DFT results

vanadium aluminum carbide MAX phase (#194) by DFT (PBE) -> V/N 12 Å^3/atom
monoclinic PtPd2Li2SN8 (#12) by DFT (PBE) -> density ρ 6.136 g/cc, average nearest-neighbor distance ⟨dNN⟩ 1.898 angstrom, length of lattice vector a 10.10 angstrom, cell parameter along the b axis 6.136 angstrom, unit cell dimension c 5.871 angstrom, angle between the a and c axes of the conventional cell 122.7 degrees
rhombohedral Zn2SSe (#160), neutral zinc-site vacancy (VZn) (next to 3 S and 1 Se), supercell of 28 atoms by r2SCAN meta-GGA (remark: doubtful: the moment doesn't fit the electron count, so bands are partly filled on this k-mesh) -> calculated max. energy gap near EF 2.334 eV, calculated energy separation between the highest filled and lowest empty states 0.000 eV
Lu2Al2GeSi (Imm2), (100) surface, 5.9 Å film by RPBE+D3 (remark: doubtful: the cell's symmetry or starting geometry may have kept it from a lower structure) -> density of states N(E) averaged over approximately EF ± 0.2 eV 0.682 states/eV per atom
tetragonal Ti2LaKO6 (#123), hafnium-on-lanthanum substitution (HfLa), 1/4 substitution by HSEsol -> calculated max. energy gap near EF 3.215 eV, calculated energy separation between the highest filled and lowest empty states 0.000 eV
nickel subsulfide, (10-11) slab, ca. 8 Å thick, outermost nickel exchanged for vanadium by DFT (PBE) -> density of states N(E) averaged over approximately EF ± 0.2 eV 0.821 states/eV per atom, spin polarisation of the electronic states near the Fermi level 44.95 %, maximum local spin moment 1.819 μ_B
rhombohedral yttrium oxide(0001) slab (#167), 12.7 Å slab by DFT (PBE) -> CBM depth below vacuum 1.2 eV; vs experiment: Y2O3 (Ia-3): electron affinity 1.84 eV
NaCl-type ytterbium monosulfide(001) slab, 11.3 Å slab by PET-OMat-S (machine-learned potential) -> specific surface energy 0.4 J/m²